Computed values

[HSE06 + SOC] triclinic PdSe6Br2 in P-1, No. 2, electrons: Seebeck coefficient at 600 K (doping 1e+18 per cm³) = -715 μV/K, Seebeck coefficient at 600 K (doping 1e+19 per cm³) = -517 μV/K, Seebeck coefficient at 600 K (doping 1e+20 per cm³) = -319 μV/K, Seebeck coefficient at 600 K (doping 1e+21 per cm³) = -128 μV/K
[r²SCAN + SOC] Sr2(SeO4)F2 in C2/c, electrons: Seebeck coefficient at 600 K (doping 1e+18 per cm³) = -529 μV/K, Seebeck coefficient at 600 K (doping 1e+19 per cm³) = -332 μV/K, Seebeck coefficient at 600 K (doping 1e+20 per cm³) = -152 μV/K, Seebeck coefficient at 600 K (doping 1e+21 per cm³) = -40 μV/K
[r²SCAN + SOC] monoclinic SnSbBS4 in P21, No. 4, electrons: Seebeck coefficient at 600 K (doping 1e+18 per cm³) = -617 μV/K, Seebeck coefficient at 600 K (doping 1e+19 per cm³) = -420 μV/K, Seebeck coefficient at 600 K (doping 1e+20 per cm³) = -236 μV/K, Seebeck coefficient at 600 K (doping 1e+21 per cm³) = -105 μV/K
[HSE06 + SOC] monoclinic ordered In0.125Ga0.875N in Cm, No. 8, holes: Seebeck coefficient at 600 K (doping 1e+18 per cm³) = 713 μV/K, Seebeck coefficient at 600 K (doping 1e+19 per cm³) = 515 μV/K, Seebeck coefficient at 600 K (doping 1e+20 per cm³) = 320 μV/K, Seebeck coefficient at 600 K (doping 1e+21 per cm³) = 143 μV/K